Calculated properties

At the PBEsol on rescaled r2SCAN geometries level, decohesion at a (111) layer of scandium atoms substituting for rhodium in cubic rhodium metal (#225) (Γ_Sc = 4.0 nm⁻² (1 per 4 primitive 2D cells), cell charge q = 0, cleaved between atomic planes spaced by 2.19 Å) (remark: not checked against measurements; may be of another magnetic state) shows a Griffith work of fracture after relaxation (both fracture surfaces together) of 4.67 J/m^2.